Simulation summary

At the r2SCAN+rVV10 level, tricarbonyl(trimethylenemethane)ruthenium adsorbed on a full inhibitor layer of thiophene (bound by thiophene → C4H4S*; 2.5 per nm²) on Ru(0001) (clean surface) (surface cell area 1.57 nm²) (remark: not checked against measurements) shows a molecular adsorption energy, E(surface + molecule) − E(surface) − E(molecule) of -0.86 eV.
According to scalar-relativistic LDA, an isolated pair of neutral Cs and Ir atoms (lowest electronic state found, relative to the separate atoms) (remark: not checked against measurements) has an energy relative to the separated atoms at R = 0.9 Å of 525.9 eV, an energy relative to the separated atoms at R = 1 Å of 329.1 eV and an energy relative to the separated atoms at R = 1.1 Å of 206.3 eV.